First-principles data

With r2SCAN+rVV10, we obtain for Cl5Cs2In3 in C2/m, no. 12 an electron mass (along b) of 0.47 m_e, an electron mass (at 10° from c) of 2.2 m_e and an electron mass (at 10° from the normal to the bc plane) of 5.4 m_e.
With r2SCAN+rVV10, we obtain for BeHgTe2 in I-42d, no. 122 an electron mass (in the ab plane) of 0.23 m_e and an electron mass (along c) of 1.6 m_e.